Computed values

Crystal & Case & Method & Remark & Result \\
\hline
amorphous InGaO_x (In/Ga = 1/1) & H atom (neighbours Ga at 1.63 Å (which has 3 O), In at 1.99 Å (4 O); nearest O at 2.45 and 2.65 Å) at an O vacancy holding one H (charge 0; as H on metal; the missing O was bonded to 1 In and 2 Ga; nearest metals In at 2.1 Å, Ga at 2.1 Å, Ga at 2.2 Å, Ga at 3.1 Å and In at 3.4 Å) & LAK on r²SCAN geometries & not checked against measurements; a learned potential made the glass; this form is never the stable one in HSE06 & isotropic ¹H hyperfine coupling 26.6 MHz; principal ¹H hyperfine value (smallest in size) 24.3 MHz; principal ¹H hyperfine value (middle in size) 24.9 MHz; principal ¹H hyperfine value (largest in size) 30.7 MHz \\
bromellite (beryllium monoxide) & substitutional B on the Be site, net magnetization 0 μB (q = -3), 1 μB (q = -4), metastable geometry for q = -3 & r²SCAN + one-dimensional multiphonon theory with HSE06 coupling & the same atoms are lower as another defect; an unsure charge correction; the repulsion is overstated; such values missed their lab check badly, and real capture can be far faster & direct multiphonon capture cross-section at 300 K (electron capture at charge -3) 1.2e-24 cm² \\
protolytic ligand exchange Co(acac)2 + HI → Co(acac)I + Hacac in the gas phase & Hacac: acetylacetone (enol), acac: acetylacetonate & ωB97X-D3(BJ) & - & Co-O distance (reacting bond in the first reactant) 1.95 Å; Co-O Mayer bond order (reacting bond in the first reactant) 0.97; Hirshfeld charge on the Co in the first reactant 0.43 e; H-I distance (reacting bond in the second reactant) 1.61 Å; H-I Mayer bond order (reacting bond in the second reactant) 0.99 \\
antipolar HfO₂ (Pbca, No. 61) with 3.12% N occupancy of the anion positions and 1.56% of the O positions unoccupied to compensate & in-plane lattice fixed to that of the (111)-oriented polar phase under 0% biaxial strain, own lowest-energy orientation, Hf₃₂O₆₁N₂ supercell & r²SCAN & not checked against measurements & shortest edge of the pseudocubic cell 5.014 Å; middle edge of the pseudocubic cell 5.089 Å; longest edge of the pseudocubic cell 5.230 Å \\
a free-standing (001) film of 6 cation layers cut from polar orthorhombic (Pca21) ZrO2 & polar axis c, 1×2 cell, with 2 × (OH⁻ added on the positive face and H⁺ added on the negative face), doped with 1 Al for Zr and 1 F for O per 53 Å² cell, dopants in the outermost cation layer at the polarization's positive face & r²SCAN+rVV10 & not checked against measurements & mean change on doping in the bond vectors of cation layer 1 (counted from the polarization's positive face) 0.17 Å; mean change on doping in the bond vectors of cation layer 2 (counted from the polarization's positive face) 0.07 Å; mean change on doping in the bond vectors of cation layer 3 (counted from the polarization's positive face) 0.02 Å; mean change on doping in the bond vectors of cation layer 4 (counted from the polarization's positive face) 0.01 Å; mean change on doping in the bond vectors of cation layer 5 (counted from the polarization's positive face) 0.00 Å; mean change on doping in the bond vectors of cation layer 6 (counted from the polarization's positive face) 0.00 Å \\
reaction AlH3(N(CH3)3)* → AlH2(N(CH3)3)* + H* on Al-terminated Al3Ti(110) precovered with 15.0 F per nm² & slab cell with a surface area of 1.4 nm² & harmonic transition-state theory on r²SCAN+rVV10//rev-vdW-DF2 & the same calculation in rev-vdW-DF2 missed its lab check on clean surfaces' barriers; the surface itself rearranges; the layer rearranges into a lower form than its reference; an adsorbed state may be short-lived; it may split as it lands; the layer has a lower arrangement that the search missed; the barrier may be far too high, as the path may not begin at the reactant's lowest pose; counts from the reactant's rearranged layer; the top may be too high, as its layer is in a higher form than the reactant's; may include a further rebuilding of the surface; may be too fast, as any rise to the separated fragments isn't counted & log10 of the forward rate constant in s⁻¹ (200 °C) 1.4; log10 of the forward rate constant in s⁻¹ (300 °C) 3.1; log10 of the forward rate constant in s⁻¹ (400 °C) 4.4 \\
W(NtBu)2(NMe2)2 adsorbed on bare Ta(110) & coverage 0.81 × 10¹⁴ cm⁻², molecular state & r²SCAN+rVV10 & at best metastable, as a reacted form is lower in r2SCAN+rVV10 & net Bader charge on the adsorbate -2.29 e; work function change on adsorption -1.83 eV \\
bare Ni(111) & ordered monolayer of the alkyne C8H6 (R-C≡CH → RCC* + ½ H2, R = phenyl) & r²SCAN+rVV10 on rev-vdW-DF2 geometries & not checked against measurements; a small difference, which magnifies errors & reaction energy per added molecule (on going from 3.21 to 3.85 per nm², negative if favourable) -2.3 eV; reaction energy per added molecule (on going from 3.85 to 4.81 per nm², negative if favourable) -2.2 eV \\